[r2SCAN+rVV10] atomic N adsorbed on clean Re(0001), surface concentration 0.95E14 cm-2: deformation energy of the substrate = 0.23 eV, adsorbate-surface interaction energy E_int at the adsorbed geometry = -6.72 eV, nonlocal dispersion contribution to the adsorption energy = -0.13 eV, adsorption ΔZPE = 0.09 eV, ω_max of the adsorbate (harmonic) = 609 cm-1
[HSE06 ΔSCF on r2SCAN+rVV10 geometries] α-quartz SiO2(0001) with 9.7 geminal silanols per nm², N atom (in C6H20AlN3; bonded to 2 C and Al) of reacted Al(NMe2)3 (turned into C6H20AlN3 (with H2 from the slab, on O)), coverage 0.70 per nm² (remark: not checked against measurements; other products may be lower): N 1s XPS chemical shift from N bound to 2 C and one Al in gas-phase Al[N(CH3)2]3 = 0.45 eV
[DFT-HSE06] an O vacancy near the interface of orthorhombic Hf0.5Zr0.5O2(100) on amorphous Al2O3, 2.1 Å into the orthorhombic Hf0.5Zr0.5O2 from interface 1, total charge +1, reaction: H in the O vacancy → the vacancy + H on a nearby anion (remark: one path at one site in one model; not checked against measurements): Ea (forward) = 2.93 eV
[r2SCAN+rVV10] layered hexagonal (held flat) GaN with Ca on 16.7% of the cation sites and Ti on 16.7% of the cation sites, clamped to the wurtzite phase's (0001) plane at +2% biaxial strain, one quasi-random Ga32Ca8Ti8N48 cell: effective coordination number of Ga = 3.4, average bond length lav of Ga = 1.922 angstrom, effective coordination number of Ca = 4.6, average bond length lav of Ca = 2.246 angstrom, effective coordination number of Ti = 3.8, average bond length lav of Ti = 1.938 angstrom
[rev-vdW-DF2] bare (111)-oriented Rh, band of the antisymmetric deformation of CH3 bonded to two Rh (the lower in wavenumber of 2 such; one mode per cell) at the reacting site after the step AlMe3 → AlMe2* + Me*, supercell cross-section 1.0 nm² (remark: such values missed their lab check in r2SCAN+rVV10; the product may have lower forms): wave number (harmonic) = 1230 cm-1
[DFT-r2SCAN] monoclinic zirconia (P21/c, monoclinic), gallium dopant on a zirconium site neighboring a niobium dopant on a zirconium site (Ga_{Zr}–Nb_{Zr}), defect charge of 0: atoms-in-molecules (AIM) charge of one oxygen atom 1.0 Å from the defect's center = -1.25 e, atoms-in-molecules (AIM) charge of one oxygen atom 1.6 Å from the defect's center = -1.24 e, Bader charge on a single O atom at 2.5 Å from the defect centre, the lower of 2 distinct values there = -1.34 e, partial charge q from Bader analysis of one O atom 2.5 Å away from the defect center, the higher in signed value of 2 types there = -1.23 e, atoms-in-molecules (AIM) charge of one oxygen atom 2.7 Å from the defect's center = -1.35 e, atoms-in-molecules (AIM) charge of one oxygen atom 2.9 Å from the defect's center = -1.34 e
[RPBE//rev-vdW-DF2] reaction NH* + O* → OH* + N* on Al-terminated D023-ZrAl3(110) (remark: not checked against measurements): ΔE of reaction with adsorbates at infinite separation = 0.58 eV
[collision theory for hard spheres 5 Å across] homogeneous gas reaction AlH(CH3)2 + SiHCl → AlH(SiHClCH3)(CH3) (bond insertion) (remark: not checked against measurements; no saddle was found, and the real rate may be far lower; may be far slower at low pressure): upper bound on log10 k_HPL at 100 °C (k in cm³/molecule/s) = -9.4, upper bound on log10 k_HPL at 200 °C (k in cm³/molecule/s) = -9.3, upper bound on log10 k_HPL at 300 °C (k in cm³/molecule/s) = -9.3, upper bound on log10 k_HPL at 400 °C (k in cm³/molecule/s) = -9.3
[DFT-r2SCAN] Sn-substituted Pbca Hf0.5Zr0.5O2 (antipolar orthorhombic), Sn/(all cations) = 6.25%, in-plane lattice fixed to the polar phase's (111) plane at 0% biaxial strain, most stable orientation of this phase, one Hf15Zr15Sn2O64 special quasirandom structure (remark: not checked against measurements): shortest cell edge in the pseudocubic setting = 5.033 angstrom, intermediate edge length of the pseudocubic cell = 5.082 angstrom, longest pseudocubic lattice parameter = 5.257 angstrom
[rev-vdW-DF2] the reaction Ru(acac)3* + H* → Ru(acac)2* + Hacac* on Al-terminated RuAl(100) precovered with 11.2 H per nm², 1.61 nm² cell, Hacac: acetylacetone (enol), acac: acetylacetonate (remark: this method missed its lab check on clean surfaces' barriers; the barrier may be far too high, as the path may not begin at the reactant's lowest pose; a lower path, on which other bonds change too, may exist; the clean surface's value is doubtful; only an estimate, as no saddle converged; the clean surface's cell may differ in width; it binds differently on the clean surface): ΔEa,app (covered − clean), with gas-phase reference states = 0.81 eV
[DFT-HSE06] Si2N2O (Cmc21), O on N's site, net spin 0 μB at charge -1 and 1 μB at charge -2, in a metastable form at charge -1 (remark: one charge is never the lowest (negative U); such barriers missed their lab check, and real ones can be far lower): electron capture barrier Eb (classical, CCD, initial charge state q = -1) = 0.29 eV
[harmonic transition-state theory on optB88-vdW//rev-vdW-DF2] surface reaction H2O_ads → OH_ads + H_ads on Ti5Si3(0001), Si/Ti termination (remark: the same calculation in rev-vdW-DF2 missed its lab check on barriers; the program warned about an electronic state): log10 of the forward rate constant in s⁻¹ at 200 °C = 10.7, log10 of the forward rate constant in s⁻¹ at 300 °C = 11.0, log10 of the forward rate constant in s⁻¹ at 400 °C = 11.2, log10 of the site-normalized backward rate constant in s⁻¹ at unit coverages, 300 °C = -13.4, log10 of the reaction probability per incident gas molecule at 300 °C = 0.0
[LAK on r2SCAN geometries] a-InZnO (In:Zn = 1:1), In atom (bonded to 5 O; 3.81 Å from the defect) at an O vacancy with one H 2.3 Å away (charge -1; as H on metal; the missing O was bonded to 1 In and 3 Zn; the metals nearest to the vacant site are In at 1.5 Å, Zn at 1.7 Å, Zn at 1.9 Å, Zn at 2.4 Å and Zn at 3.4 Å) (remark: such values missed their lab check, which had only other elements; a learned potential made the glass; it may ionize in a larger cell; metals trap two of the electrons, and in HSE06 such forms are almost never as stable as charge +1): C_Q (e²qQ/h) of ¹¹⁵In = -127 MHz
[ωB97X-D3(BJ)] the reactant complex of the gas-phase abstraction Cu(P(CH3)3)Cp + OH → Cu(P(CH2)(CH3)2)Cp + H2O, doublet: r(C–H) of the scissile bond = 1.10 angstrom, MBO(C–H) for the bond broken during the reaction = 0.93, distance between the O and H atoms that become bonded in the reaction = 2.59 angstrom, Mayer bond order for the oxygen–hydrogen bond established in the course of the reaction = 0.00
[DFT-HSE06] C_i near the interface of nitrided SiO2 with polar-face 4H-SiC, 0.6 Å into the amorphous SiO2 from interface 2, the C face, (000-1), of 4H-SiC against nitrided SiO2, bonded to 1 C + 1 O at charge +2, bonded to 1 C + 1 O + 1 Si at charge -2 (remark: one site in one model; the defect moves or rebonds away from this site): total spin magnetization in charge state -1 = 1 μB, distance from the C atom to its nearest bonded neighbor, O, in the -1 charge state = 1.359 angstrom, atomic charge of C in the intrinsic atomic orbital basis, charge state -1 = -0.21 e, highest Hirshfeld atomic spin density, on C, q = -1 = 0.50 μB
[a collision-limit estimate on ωB97M-V//PBE0-D3(BJ)] gas-phase reaction WOF4(NCMe) → WOF4 + MeCN, NCMe: acetonitrile (remark: not checked against measurements): log10 of an upper bound on the high-pressure rate constant in s⁻¹ at 200 °C = 9.1, log10 of an upper bound on the high-pressure rate constant in s⁻¹ at 300 °C = 10.5, log10 of an upper bound on the high-pressure rate constant in s⁻¹ at 400 °C = 11.5